{"compound": "AlH(CH3)2 adsorbed on Al-terminated Al3Ti(110) precovered with 6.4 I per nm²", "system": "1.4 nm² of surface per periodic cell", "method": "rev-vdW-DF2", "remark": "the surface itself rearranges; the layer rearranges into a lower form than its reference; an adsorbed state may be short-lived; the layer has a lower arrangement that the search missed", "minimum bond length from adsorbed-species hydrogen to surface aluminum [Å]": 1.76, "d_Al–C of the adsorbed species [Å]": 1.96, "d_Al–H of the adsorbed species [Å]": 1.74}